Computed values

r²SCAN+rVV10 with HSE06 band edges run on In3AlAs4 in P-43m, Ca on In's site, an ordered alloy, in the growth that favours it most, with chemical potentials relative to the elements of -2.58 eV for Ca and -0.67 eV for In (remark: the defect may not keep this charge in a larger cell; not checked against measurements) finished: defect formation energy at the valence band maximum (q = +1) = 2.56 eV
r²SCAN+rVV10 with HSE06 band edges run on Mg3CdTe4 in P-43m, Mg-site Ge, ordered alloy, under the most favorable growth conditions for the defect, Δμ_Ge = 0 eV and Δμ_Mg = -1.92 eV relative to the elemental phases (remark: not checked against measurements) finished: defect formation energy at the valence band maximum (q = +2) = -0.86 eV, defect formation energy at the valence band maximum (q = +1) = -0.18 eV, defect formation energy at the valence band maximum (q = 0) = 0.96 eV, defect formation energy at the valence band maximum (q = -1) = 3.83 eV, defect formation energy at the valence band maximum (q = -2) = 7.03 eV, midgap formation energy = 0.96 eV
r²SCAN with HSE06 band edges run on tetragonal perovskite PTO, Ti-site Rh, dopant-favourable growth limit, (Δμ_Rh, Δμ_Ti) = (-0.62, -7.84) eV with respect to the elements (remark: not checked against measurements) finished: defect formation energy at the valence band maximum (q = +2) = 0.51 eV, defect formation energy at the valence band maximum (q = +1) = 0.68 eV, defect formation energy at the valence band maximum (q = 0) = 1.29 eV, defect formation energy at the valence band maximum (q = -1) = 2.21 eV, midgap formation energy = 0.69 eV
r²SCAN with HSE06 band edges run on hafnon (hafnium orthosilicate), Pd at an interstitial site, at the chemical-potential limit giving the lowest formation energy, Δμ(Pd) = 0 eV (elemental reference) (remark: a lower state may be missing; an unsure finite-size correction; not checked against measurements) finished: defect formation energy at the valence band maximum (q = +4) = -2.11 eV, defect formation energy at the valence band maximum (q = +3) = -1.52 eV
r²SCAN+rVV10 with HSE06 band edges run on MgZnSe2 in P-4m2, Mg-site Fe, ordered alloy, under the most favorable growth conditions for the defect, Δμ_Fe = -0.36 eV and Δμ_Mg = -2.52 eV relative to the elemental phases (remark: not checked against measurements) finished: defect formation energy at the valence band maximum (q = +1) = -0.84 eV, defect formation energy at the valence band maximum (q = 0) = 0.23 eV, defect formation energy at the valence band maximum (q = -1) = 3.12 eV, midgap formation energy = 0.23 eV
HSE06 run on Aurivillius-phase SBT in Cmc21, Bi-site Ir, each chemical potential set to the energy per atom of the pure element (remark: a hybrid suits this metal reservoir poorly; not checked against measurements) finished: defect formation energy at the valence band maximum (q = -1) = 6.28 eV, defect formation energy at the valence band maximum (q = -2) = 9.58 eV
r²SCAN with HSE06 band edges run on MgZn3Se4 in P-43m, interstitial Na, an ordered alloy, in the growth that favours it most, with chemical potentials relative to the elements of -1.14 eV for Na (remark: a lower state may be missing; not checked against measurements) finished: defect formation energy at the valence band maximum (q = +1) = -0.52 eV, defect formation energy at the valence band maximum (q = -1) = 5.41 eV, midgap formation energy = 0.80 eV
r²SCAN with HSE06 band edges run on Al7BN8 in Cm, N-site As, ordered alloy, 2a site coordinated by 1 B and 3 Al at an average distance of 1.83 Å, under the growth conditions most favorable for this defect, Δμ_As = 0 eV and Δμ_N = -2.01 eV relative to the elemental phases (remark: the host itself is unstable; the chemical potentials are unsure; not converged with the cell's size; an unsure finite-size correction; not checked against measurements) finished: defect formation energy at the valence band maximum (q = +5) = -2.42 eV, defect formation energy at the valence band maximum (q = +3) = 0.01 eV
r²SCAN with HSE06 band edges run on CuAu-ordered GaAlAs2, Ga-site Ce, ordered alloy, under the most favorable growth conditions for the defect, Δμ_Ce = -3.54 eV and Δμ_Ga = -0.9 eV relative to the elemental phases (remark: not checked against measurements) finished: defect formation energy at the valence band maximum (q = +1) = 2.50 eV, defect formation energy at the valence band maximum (q = 0) = 2.64 eV, defect formation energy at the valence band maximum (q = -2) = 7.05 eV, midgap formation energy = 2.64 eV
r²SCAN with HSE06 band edges run on C-type scandia, Ag at an interstitial site, at the chemical-potential limit giving the lowest formation energy, Δμ(Ag) = 0 eV (elemental reference) (remark: a lower state may be missing; the guest may have taken a host atom's site; not checked against measurements) finished: defect formation energy at the valence band maximum (q = -1) = 10.73 eV
r²SCAN+rVV10 with HSE06 band edges run on zinc-blende GaSb in F-43m, Nb on Ga's site, in the growth that favours it most, with chemical potentials relative to the elements of -0.71 eV for Nb and -0.26 eV for Ga (remark: an unsure finite-size correction; not converged with the cell's size; not checked against measurements) finished: defect formation energy at the valence band maximum (q = +1) = 2.67 eV
HSE06 run on alpha-aluminium fluoride, F-site Se, each chemical potential set to the energy per atom of the pure element (remark: an unsure finite-size correction; not checked against measurements) finished: defect formation energy at the valence band maximum (q = +5) = -4.75 eV
HSE06 run on hexagonal germania, Ge-site Sn, each chemical potential set to the energy per atom of the pure element (remark: not checked against measurements) finished: defect formation energy at the valence band maximum (q = +2) = 0.44 eV
r²SCAN with HSE06 band edges run on HfZrO4 in Cmmm, interstitial Ar, in the growth that favours it most, with chemical potentials relative to the elements of 0 eV for Ar (remark: a lower state may be missing; the guest may have taken a host atom's site; not checked against measurements) finished: defect formation energy at the valence band maximum (q = +2) = 2.87 eV
r²SCAN with HSE06 band edges run on YAl3N4 in Cm, Al-site Gd, ordered alloy, 2a site coordinated by 4 N at an average distance of 1.96 Å, under the growth conditions most favorable for this defect, Δμ_Gd = -2.62 eV and Δμ_Al = -2.23 eV relative to the elemental phases (remark: the host itself is unstable; the chemical potentials are unsure; not converged with the cell's size; the guest's 4f shell is frozen; not checked against measurements) finished: defect formation energy at the valence band maximum (q = 0) = 0.31 eV, defect formation energy at the valence band maximum (q = -1) = 4.47 eV, midgap formation energy = 0.31 eV
r²SCAN with HSE06 band edges run on InAl3P4 in P-43m, interstitial Mo, an ordered alloy, in the growth that favours it most, with chemical potentials relative to the elements of -0.66 eV for Mo (remark: a lower state may be missing; not checked against measurements) finished: defect formation energy at the valence band maximum (q = +2) = 1.90 eV, defect formation energy at the valence band maximum (q = +1) = 2.57 eV, defect formation energy at the valence band maximum (q = 0) = 3.83 eV, midgap formation energy = 3.77 eV
r²SCAN with HSE06 band edges run on GaAl7N8 in Cm, Cl at an interstitial site, atomically ordered alloy, growth limit most favourable to defect formation, chlorine chemical potential of -1.69 eV measured from the element (remark: a lower state may be missing; not converged with the cell's size; not checked against measurements) finished: defect formation energy at the valence band maximum (q = 0) = 9.19 eV, defect formation energy at the valence band maximum (q = -2) = 17.95 eV, defect formation energy at the valence band maximum (q = -3) = 23.42 eV
r²SCAN with HSE06 band edges + a polaron self-interaction correction run on zircon-type ZrSiO4, Si-site Ga, dopant-favourable growth limit, (Δμ_Ga, Δμ_Si) = (-3.57, -7.11) eV with respect to the elements (remark: not checked against measurements) finished: defect formation energy at the valence band maximum (q = 0) = 2.59 eV
HSE06 run on rhombohedral LaAlO3 in R-3c, interstitial W, with the pure elements as reservoirs (remark: a lower state may be missing; a hybrid suits this metal reservoir poorly; not checked against measurements) finished: defect formation energy at the valence band maximum (q = +2) = 3.97 eV, defect formation energy at the valence band maximum (q = +1) = 7.58 eV, defect formation energy at the valence band maximum (q = 0) = 11.82 eV, defect formation energy at the valence band maximum (q = -1) = 16.50 eV
r²SCAN with HSE06 band edges run on luzonite Ga3AlAs4 in P-43m, Pd on Ga's site, an ordered alloy, in the growth that favours it most, with chemical potentials relative to the elements of -0.75 eV for Pd and -0.76 eV for Ga (remark: the defect may not keep this charge in a larger cell; not checked against measurements) finished: defect formation energy at the valence band maximum (q = +2) = 2.30 eV
r²SCAN+rVV10 with HSE06 band edges run on Ge4Se3S in P-1, Ge-site Y, ordered alloy, 2i site with mixed 1 S / 2 Se coordination, mean neighbour distance 2.53 Å, growth regime giving the lowest formation energy, Y and Ge chemical potentials of -5.18 and 0 eV referenced to the elemental phases (remark: not converged with the cell's size; not checked against measurements) finished: defect formation energy at the valence band maximum (q = +1) = 0.60 eV, midgap formation energy = 1.33 eV
r²SCAN with HSE06 band edges run on β-molybdenum disilicide in P6222, Ar at an interstitial site, at the chemical-potential limit giving the lowest formation energy, Δμ(Ar) = 0 eV (elemental reference) (remark: an unsure finite-size correction; a lower state may be missing; the defect may not keep this charge in a larger cell; not checked against measurements) finished: defect formation energy at the valence band maximum (q = -4) = 16.87 eV
r²SCAN with HSE06 band edges run on tetragonal BaTiO3 in P4mm, Au on Ti's site, in the growth that favours it most, with chemical potentials relative to the elements of 0 eV for Au and -8.88 eV for Ti (remark: the perfect host is probably unstable at 0 K; not checked against measurements) finished: defect formation energy at the valence band maximum (q = +1) = 0.72 eV, defect formation energy at the valence band maximum (q = 0) = 2.13 eV, defect formation energy at the valence band maximum (q = -1) = 3.49 eV, defect formation energy at the valence band maximum (q = -2) = 5.74 eV, defect formation energy at the valence band maximum (q = -3) = 8.45 eV, midgap formation energy = 1.83 eV
HSE06 run on magnesium aluminum oxide spinel, Al-site K, each chemical potential set to the energy per atom of the pure element (remark: not checked against measurements) finished: defect formation energy at the valence band maximum (q = -2) = 15.56 eV
r²SCAN with HSE06 band edges run on antiferroelectric PZO, Pb-site Sn, Wyckoff 4g site, 4 O neighbours at a mean 2.50 Å, under the growth conditions most favourable to it, Δμ_Sn = -0.8 eV, Δμ_Pb = 0 eV (remark: not checked against measurements) finished: defect formation energy at the valence band maximum (q = -4) = 15.62 eV
r²SCAN with HSE06 band edges run on MgZnO2 in Pmc21, Zn-site W, ordered alloy, under the most favorable growth conditions for the defect, Δμ_W = -0.14 eV and Δμ_Zn = 0 eV relative to the elemental phases (remark: the host itself is unstable; the chemical potentials are unsure; an unsure finite-size correction; not checked against measurements) finished: defect formation energy at the valence band maximum (q = +4) = -6.18 eV, defect formation energy at the valence band maximum (q = +3) = -5.08 eV, midgap formation energy = 0.72 eV
r²SCAN with HSE06 band edges run on zinc-blende ZnS, Pd at an interstitial site, at the chemical-potential limit giving the lowest formation energy, Δμ(Pd) = -0.14 eV (elemental reference) (remark: a lower state may be missing; not checked against measurements) finished: defect formation energy at the valence band maximum (q = +2) = 0.90 eV, defect formation energy at the valence band maximum (q = +1) = 1.14 eV, defect formation energy at the valence band maximum (q = 0) = 2.07 eV, midgap formation energy = 2.07 eV
HSE06 run on monoclinic gallium(III) oxide, Ga-site Mg, Wyckoff position 4i, 6-fold coordinated by O at 2.00 Å on average, Δμi = 0 for all elements (elemental references) (remark: not checked against measurements) finished: defect formation energy at the valence band maximum (q = +1) = -0.01 eV
r²SCAN with HSE06 band edges run on cubic STO, Ti-site Ca, dopant-favourable growth limit, (Δμ_Ca, Δμ_Ti) = (-5.31, -8.87) eV with respect to the elements (remark: not checked against measurements) finished: defect formation energy at the valence band maximum (q = 0) = 3.32 eV, defect formation energy at the valence band maximum (q = -2) = 4.66 eV, midgap formation energy = 1.33 eV
r²SCAN with HSE06 band edges run on PZT 50/50 in R3m, Zr-site Pd, dopant-favourable growth limit, (Δμ_Pd, Δμ_Zr) = (-0.15, -9.04) eV with respect to the elements (remark: not checked against measurements) finished: defect formation energy at the valence band maximum (q = 0) = 0.88 eV, defect formation energy at the valence band maximum (q = -1) = 2.72 eV, defect formation energy at the valence band maximum (q = -2) = 4.49 eV, defect formation energy at the valence band maximum (q = -3) = 6.85 eV, defect formation energy at the valence band maximum (q = -4) = 9.07 eV, midgap formation energy = 0.61 eV
r²SCAN with HSE06 band edges run on ZrO2 in P42/nmc, Co on Zr's site, in the growth that favours it most, with chemical potentials relative to the elements of -1.77 eV for Co and -8.96 eV for Zr (remark: not checked against measurements) finished: defect formation energy at the valence band maximum (q = +6) = -5.27 eV, defect formation energy at the valence band maximum (q = +4) = -3.06 eV, defect formation energy at the valence band maximum (q = +3) = -1.79 eV, defect formation energy at the valence band maximum (q = +2) = -0.28 eV, defect formation energy at the valence band maximum (q = +1) = 1.35 eV, defect formation energy at the valence band maximum (q = 0) = 2.53 eV
HSE06 run on GeAsSe in Pnna, Ru at an interstitial site, each chemical potential set to the energy per atom of the pure element (remark: a lower state may be missing; a hybrid suits this metal reservoir poorly; not checked against measurements) finished: defect formation energy at the valence band maximum (q = +2) = 0.03 eV